DFT results

PbSi₃C₃Sn in Pm, #6 by r²SCAN (remark: without LO-TO splitting) -> highest phonon wavenumber at q = 0 (without LO–TO splitting) 870 cm^-1
strontium calcium scandium oxide (SrCaSc₄O₈) in F4̄3m, #216 by rigid-ion Morse (force field) (remark: without LO-TO splitting) -> highest phonon wavenumber at q = 0 (without LO–TO splitting) 792 cm^-1
lanthanum lutetium sulfide (LaLuS₃) in Pnma, #62 by HSE06 (remark: without LO-TO splitting) -> highest phonon wavenumber at q = 0 (without LO–TO splitting) 348 cm^-1
Pb₃S₂Te in P3̄m1, #164 by PBEsol (remark: without LO-TO splitting) -> highest phonon wavenumber at q = 0 (without LO–TO splitting) 219 cm^-1
intermetallic La₂CoRh₂Ni in C2/m, #12, uniaxially strained by +1.6% along [010], zero transverse strain by PBEsol (remark: without LO-TO splitting) -> highest phonon wavenumber at q = 0 (without LO–TO splitting) 238 cm^-1
strontium magnesium oxide (Sr₂Mg₃O₅) in Immm, #71, -0.8% [001] uniaxial strain by SevenNet-l3i5+D3(BJ) (machine-learned potential) (remark: without LO-TO splitting) -> highest phonon wavenumber at q = 0 (without LO–TO splitting) 591 cm^-1
Al₅P₂As₃ in I4̄m2, #119, at 3 GPa by r²SCAN (remark: without LO-TO splitting) -> highest phonon wavenumber at q = 0 (without LO–TO splitting) 467 cm^-1
SnSb2S2Te2 in R3m by r2SCAN+rVV10 (remark: without LO-TO splitting) -> highest phonon wavenumber at q = 0 (without LO–TO splitting) 234 cm^-1
beta-gallium(III) selenide, +1.5% (010) biaxial strain by r²SCAN (remark: without LO-TO splitting) -> highest phonon wavenumber at q = 0 (without LO–TO splitting) 280 cm^-1
Sn₄Te₄SeS in P2/m, #10 by LDA (remark: without LO-TO splitting) -> highest phonon wavenumber at q = 0 (without LO–TO splitting) 176 cm^-1
Ti₃AsN₂ in P6₃/mmc, #194 by PBEsol (remark: without LO-TO splitting) -> highest phonon wavenumber at q = 0 (without LO–TO splitting) 550 cm^-1
scandium indium lead bromide (ScInPbBr₆) in P312, #149 by LDA (remark: without LO-TO splitting) -> highest phonon wavenumber at q = 0 (without LO–TO splitting) 232 cm^-1